First-principles data

Formula & Symmetry & Case & Theory & Remark & Result \\
\hline
Cs$_{2}$TaBr$_{6}$ & Fm$\bar{3}$m & (110)-oriented surface, 7.5 Å thick film & r2SCAN & - & mean density of states in a window of roughly ±0.2 eV centred on E$_{F}$ 1.342 states/eV per atom \\
Y$_{2}$Sc$_{4}$Sn$_{3}$O$_{2}$ & I4/mmm & (101)-oriented surface, 4.3 Å thick film & r2SCAN & - & mean density of states in a window of roughly ±0.2 eV centred on E$_{F}$ 0.931 states/eV per atom \\
Pt$_{2}$Au & P$\bar{3}$m1 & (0001)-oriented surface, 7.0 Å thick film & HSE06 & doubtful: the k-mesh, or the interpolation on it, may be too coarse & mean density of states in a window of roughly ±0.2 eV centred on E$_{F}$ 0.419 states/eV per atom \\
Sc$_{2}$SbSe & P$\bar{6}$m2 & (11$\bar{2}$0)-oriented surface, 3.9 Å thick film & PBEsol & - & mean density of states in a window of roughly ±0.2 eV centred on E$_{F}$ 0.687 states/eV per atom \\
Ta$_{4}$Ru$_{3}$Al & P4/mmm & (110)-oriented surface, 10.6 Å thick film & PBEsol & - & mean density of states in a window of roughly ±0.2 eV centred on E$_{F}$ 0.599 states/eV per atom \\
TaPt8 & I4/mmm & (001) surface, 5.9 Å film & HSE06 & - & mean density of states in a window of roughly ±0.2 eV centred on E$_{F}$ 0.648 states/eV per atom \\
IrNi2 & I4/mmm & - & r2SCAN & - & mean density of states in a window of roughly ±0.2 eV centred on E$_{F}$ 1.595 states/eV per atom; mean carrier speed at the Fermi energy 3.177 10⁵ m/s \\
CaLa$_{2}$Zn & Immm & (001)-oriented surface, 12.3 Å thick film & r2SCAN & - & mean density of states in a window of roughly ±0.2 eV centred on E$_{F}$ 1.282 states/eV per atom \\
CoCu5Al4 & C2/m & (010) surface, 5.9 Å film & PBEsol & - & mean density of states in a window of roughly ±0.2 eV centred on E$_{F}$ 0.576 states/eV per atom; largest atomic spin magnetic moment 0.856 Bohr magnetons \\
Mg2Sc3Cu & P4/mmm & (110) surface, 6.9 Å film & LDA & doubtful & mean density of states in a window of roughly ±0.2 eV centred on E$_{F}$ 1.280 states/eV per atom \\
Zr$_{4}$NiCu & I422 & (100)-oriented surface, 9.8 Å thick film & r2SCAN & doubtful: the average over energy may be far from the value at the Fermi level itself, and can even change the other way & mean density of states in a window of roughly ±0.2 eV centred on E$_{F}$ 1.136 states/eV per atom \\
TiTaSb & I4/mmm & (100)-oriented surface, 8.0 Å thick film & r²SCAN+SOC & - & mean density of states in a window of roughly ±0.2 eV centred on E$_{F}$ 0.793 states/eV per atom \\
Ti2As & Pnma & (001) surface, 16.3 Å film & r2SCAN & - & mean density of states in a window of roughly ±0.2 eV centred on E$_{F}$ 0.852 states/eV per atom \\
Co$_{4}$PtNi & P6/mmm & (11$\bar{2}$0)-oriented surface, 4.0 Å thick film & HSE06 & doubtful: the cells may be in different spin or electronic states, so their differences needn't come from the stated change & mean density of states in a window of roughly ±0.2 eV centred on E$_{F}$ 0.252 states/eV per atom; DOS spin polarization near E$_{F}$ -32.89 %; largest atomic spin magnetic moment 2.358 Bohr magnetons \\
TaNb$_{4}$Si$_{3}$ & I4/mcm & (100)-oriented surface, 10.0 Å thick film & HSE06 & - & mean density of states in a window of roughly ±0.2 eV centred on E$_{F}$ 0.560 states/eV per atom \\
La$_{2}$Pd$_{6}$Al & P$\bar{3}$m1 & (10$\bar{1}$0)-oriented surface, 19.8 Å thick film & rMS-RPBEl & - & mean density of states in a window of roughly ±0.2 eV centred on E$_{F}$ 0.352 states/eV per atom \\
CrAl$_{4}$ & I4/m & (101)-oriented surface, 12.1 Å thick film & HISS & - & mean density of states in a window of roughly ±0.2 eV centred on E$_{F}$ 0.346 states/eV per atom; DOS spin polarization near E$_{F}$ -7.20 %; largest atomic spin magnetic moment 3.658 Bohr magnetons \\
YZrGe & I4/mmm & (001)-oriented surface, 7.9 Å thick film & HSE06 & - & mean density of states in a window of roughly ±0.2 eV centred on E$_{F}$ 0.783 states/eV per atom \\
HfZr2TiN4 & C2/m & - & HSE06 & - & mean density of states in a window of roughly ±0.2 eV centred on E$_{F}$ 0.301 states/eV per atom \\
La$_{4}$Cu$_{2}$O & I4/mmm & (100)-oriented surface, 12.3 Å thick film & BLYP & - & mean density of states in a window of roughly ±0.2 eV centred on E$_{F}$ 1.048 states/eV per atom \\
TaRuGe & P$\bar{6}$m2 & (11$\bar{2}$0)-oriented surface, 6.4 Å thick film & r2SCAN & - & mean density of states in a window of roughly ±0.2 eV centred on E$_{F}$ 0.834 states/eV per atom \\
LaY$_{2}$RhPd$_{2}$Sn$_{3}$ & Amm2 & - & HSE06 & - & mean density of states in a window of roughly ±0.2 eV centred on E$_{F}$ 0.352 states/eV per atom \\
TiGe & Cmcm & (001) surface, 16.5 Å film & optB86b-vdW & - & mean density of states in a window of roughly ±0.2 eV centred on E$_{F}$ 0.577 states/eV per atom \\
CaPd$_{2}$In$_{7}$ & I4/mmm & - & HSE12 & - & mean density of states in a window of roughly ±0.2 eV centred on E$_{F}$ 0.295 states/eV per atom \\
SnGeTe$_{3}$ & P$\bar{3}$1m & isolated sheet, 3 monolayers & HISS & - & mean density of states in a window of roughly ±0.2 eV centred on E$_{F}$ 0.282 states/eV per atom \\
D022 VPd3 & I4/mmm & - & r2SCAN & not the ground state & mean density of states in a window of roughly ±0.2 eV centred on E$_{F}$ 0.746 states/eV per atom; mean carrier speed at the Fermi energy 3.426 10⁵ m/s; DOS spin polarization near E$_{F}$ 47.70 %; largest atomic spin magnetic moment 1.185 Bohr magnetons \\
Ta$_{2}$Ru$_{3}$Al & P4/mmm & (110)-oriented surface, 8.8 Å thick film & HSE06 & doubtful & mean density of states in a window of roughly ±0.2 eV centred on E$_{F}$ 0.349 states/eV per atom \\
TaRuCoZn & F$\bar{4}$3m & (110)-oriented surface, 12.7 Å thick film & BLYP & - & mean density of states in a window of roughly ±0.2 eV centred on E$_{F}$ 0.542 states/eV per atom \\
RuZn3 & - & (100) film, about 7 Å thick, with Cd for the outermost Zn & r2SCAN & - & mean density of states in a window of roughly ±0.2 eV centred on E$_{F}$ 0.365 states/eV per atom; DOS spin polarization near E$_{F}$ -13.48 %; largest atomic spin magnetic moment 0.960 Bohr magnetons \\
La3Rh2NiSn3 & P-62m & (10-10) surface, 19.4 Å film & PBEsol & - & mean density of states in a window of roughly ±0.2 eV centred on E$_{F}$ 0.596 states/eV per atom \\
Ni$_{2}$AuIn & I$\bar{4}$m2 & (100)-oriented surface, 5.7 Å thick film & HSE06 & doubtful & mean density of states in a window of roughly ±0.2 eV centred on E$_{F}$ 0.407 states/eV per atom \\
VMo$_{4}$ & C2/m & (001)-oriented surface, 8.0 Å thick film & r²SCAN+SOC & - & mean density of states in a window of roughly ±0.2 eV centred on E$_{F}$ 0.756 states/eV per atom \\